First-principles data

Calculations on Bi2Mg5Te2 (space group P4_2/nmc, No. 137) with r2SCAN+rVV10 yield a shear modulus of 16 GPa and a Young's modulus of 42 GPa.

Calculations on K4TeSe (space group P4/mmm) with r2SCAN+rVV10 yield a shear modulus of 8 GPa and a Young's modulus of 20 GPa.

Calculations on Ti4SiB7 (space group Pmmm) with DFT-r2SCAN (remark: the magnetic order is undecided) yield a maximum local moment m_max of 0.17 μ_B, a J_s of 0.00 T, an absolute DOS spin polarization at E_F of 0.00 % and an E(lowest non-FM order) − E(FM) of -1 meV per magnetic atom.

Calculations on the (100) surface of SnCdLi2S4 (space group C2/m, No. 12) with HSE06, as a correction to r2SCAN+rVV10 (remark: about 0.7 eV more on a face of like energy) yield a HSE06 E_vac − E_VBM at the most stable surface of 6.31 eV and a depth of the HSE06 conduction band minimum below the vacuum level of 3.74 eV.

Calculations on a H interstitial (H_i) in CdHg4Se5 (space group I-4m2, No. 119) with a hydrogen-like model (on r2SCAN+rVV10's band mass) (remark: a hydrogen-like estimate) yield a deepest defect level measured from the nearest band edge of 0.00 eV and a donor transition level below the conduction band minimum of 0.00 eV.

Calculations on Ni9Pa2P (space group Immm, No. 71) with DFT-r2SCAN yield a D_calc of 10.85 g cm⁻³, an energy relative to competing phases of -6 meV per atom, a cohesive energy E_c of 5.33 eV per atom and a density of states at the Fermi level of 0.55 per eV per atom.

Calculations on Ru2Cr2La3SrO12 (space group P1, No. 1) with DFT-r2SCAN yield a net spin moment of 0.15 μ_B/atom.

With DFT-HSE06, we obtain for K4OS (space group Pnna, No. 52) a formation enthalpy of -1.03 eV per atom.

With r2SCAN+rVV10, we obtain for InLaTe2 (space group R-3m, No. 166) a formation enthalpy of -1.22 eV per atom.

Calculations on Sn2RhY3 (space group Pnma, No. 62) with DFT-r2SCAN yield a shear modulus of 34 GPa and a Young's modulus of 88 GPa.

Calculations on Ca2MgMn2C5N10 (space group C2/m, No. 12) with r2SCANh yield a calculated direct gap E_g^dir of 3.99 eV, a D_calc of 2.77 g cm⁻³ and an energy relative to competing phases of 18 meV per atom.

With DFT-r2SCAN, we obtain for CeZr3C2N2 (space group P63mc) a shear modulus of 139 GPa and a Young's modulus of 340 GPa.

With DFT-r2SCAN, we obtain for Sn3Ag4PtLi4 (space group P31m, No. 157) a formation enthalpy of -0.33 eV per atom.

With DFT-r2SCAN, we obtain for BaGe (space group P212121) a D_calc of 5.35 g cm⁻³ and a cohesive energy E_c of 3.63 eV per atom.

Calculations on Zr7AuSr16O32 (space group P-1, No. 2) with r2SCAN0 yield a formation enthalpy of -3.21 eV per atom.

With DFT-r2SCAN, we obtain for the (0001) surface of GaZn12Ca5Sb12 (space group P-31m, No. 162) a WF of 4.91 eV.